First-principles data

crystal  case  functional  remark  result
(-111) facet of monoclinic HfO2 bearing 2.3 terminal and 6.9 bridging chlorine atoms per square nanometer  bis(cyclopentadienyl)ruthenium adsorbed, 1.31 nm² periodic slab model  optB88-vdW//r²SCAN+rVV10  not checked against measurements; includes the strain of a crowded layer  non-dissociative adsorption energy (negative if bound) -0.60 eV
isolated neutral O–W diatomic system  spin treatment: unrestricted, state: lowest found  scalar-relativistic MP2  unlike r2SCAN's  Nα − Nβ at R = 1.5 Å 2
the reaction SiIN(CH3)2* → N(CH3)2* + SiI* on Si-terminated NbSi2(10-12)  -  rev-vdW-DF2  this method missed its lab check  activation energy from the adsorbed reactant 0.40 eV
single Cu atom on freestanding graphene containing a C monovacancy at 6% biaxial tension  -  RPBE on r²SCAN+rVV10 geometries  not checked against measurements; leaving the opening costs more  barrier to cross the sheet from its landing position 0.30 eV
an isolated pair of neutral Te and Pt atoms  lowest electronic state found, the interaction energy over the bare nuclei's repulsion  scalar-relativistic r²SCAN  not checked against measurements; lacks spin-orbit coupling, which matters here  V(r)/[Z₁Z₂e²/(4πε₀r)] at a separation of 1.2 Å 0.00276; V(r)/[Z₁Z₂e²/(4πε₀r)] at a separation of 1.3 Å 0.00190; V(r)/[Z₁Z₂e²/(4πε₀r)] at a separation of 1.4 Å 0.00127; V(r)/[Z₁Z₂e²/(4πε₀r)] at a separation of 1.5 Å 0.000822; V(r)/[Z₁Z₂e²/(4πε₀r)] at a separation of 1.6 Å 0.000506; V(r)/[Z₁Z₂e²/(4πε₀r)] at a separation of 1.8 Å 0.000123
gas-phase ligand-exchange reaction MoO2Br2 + SiH2Cl2 → MoH(O)2Br + SiHBrCl2  -  r²SCAN-D4//ωB97X-D3(BJ)  not checked against measurements  298 K reaction enthalpy 55.6 kJ/mol
wurtzite GaN with Mg on 8.33% of the cation sites and Nb on 4.17% of the cation sites  stress-free, one quasi-random Ga42Mg4Nb2N48 cell, uniform polarization reversal through the layered hexagonal structure  DFT-r2SCAN  the same calculation in r2SCAN+rVV10 missed its lab check; real films switch at far lower fields  intrinsic coercive field from max. dE/dP along the path, forward switching 33.6 MV/cm; intrinsic coercive field from the maximum slope of the switching path, backward 34.5 MV/cm
AlN in the B4 (wurtzite) structure  (0001) film, εxx = εyy = -1%  DFT (LDA)  not checked against measurements  low-frequency dielectric constant for E ⊥ c, clamped cell 7.90; static dielectric constant along c at fixed strain 9.34